Calculated properties

Gd2MnAlO6 [R-3], at 16 GPa by DFT (PBE) -> maximum atom-resolved spin moment 6.783 μ_B
Ca3Fe3Sb4 (calcium iron antimonide) [Fdd2] by DFT (PBE) -> maximum atom-resolved spin moment 2.520 μ_B
MnZnSe2 [P3m1], -1.6% biaxial strain in the (11-20) plane by AM05 -> maximum atom-resolved spin moment 4.634 μ_B, elastic strain energy 3.067 meV per atom, average in-plane stress (σxx + σyy)/2 (tensile > 0) -1.220 GPa
MnCl2 (manganese chloride), 2D sheet, using the CoCl2 cell parameters by r2SCAN meta-GGA -> maximum atom-resolved spin moment 4.426 μ_B
Cr2FeCoO6 (chromium iron cobalt oxide) [R3], biaxially strained by -0.5% in the (11-20) plane by DFT (PBEsol) -> maximum atom-resolved spin moment 3.387 μ_B, elastic strain energy 0.415 meV per atom, average in-plane stress (σxx + σyy)/2 (tensile > 0) -1.403 GPa
Sr2FeGaF9 (strontium iron gallium fluoride) [P21] by PBE+U -> maximum atom-resolved spin moment 3.770 μ_B
trirutile Ta2CoO6, uniaxial strain ε = -0.75% along [100] by RPBE -> maximum atom-resolved spin moment 2.588 μ_B
Sr3Mn6Si2 (strontium manganese silicide) [I-42m] by DFT (PBE) -> maximum atom-resolved spin moment 3.350 μ_B